DFT results

- Al$_{2}$O$_{3}$ on (0001)-oriented Al$_{0.25}$Ga$_{0.75}$N, Ga atom (bonded to 2 N at 1.84 to 1.85 Å and 1 O at 1.92 Å; 1.9 Å from the defect's centre; 1.5 Å into the Al0.25Ga0.75N from the interface at the Ga face (0001) of Al0.25Ga0.75N) at an N vacancy (charge +3; 1.5 Å into the Al0.25Ga0.75N from the interface at the Ga face (0001) of Al0.25Ga0.75N) in a stack: HSE06 ΔSCF (remark: atoms' shifts narrowly missed their lab check; one small model of the interface; the glass has partly ordered; includes a wider rearrangement of the stack; atoms move off their sites; not converged with the cell's size) Ga 2p binding energy shift with respect to the same atom without the defect 1.97 eV
- amorphous TiO2 with 4.1 OH per nm², reaction HfCp2Cl2 → Hf(C5H5)2Cl* + Cl* (HfCp2Cl2 = dichlorobis(cyclopentadienyl)hafnium), 1.46 nm² cell: r2SCAN+rVV10 (remark: one patch of a glass that a learned potential made) q$_{Bader}$ of the reacting Ti atom at the transition state 2.34 e, q$_{Bader}$ of the reacting O atom at the transition state -1.26 e, q$_{Bader}$ of the reacting Hf atom at the transition state 2.32 e, q$_{Bader}$ of the reacting Cl atom at the transition state -0.66 e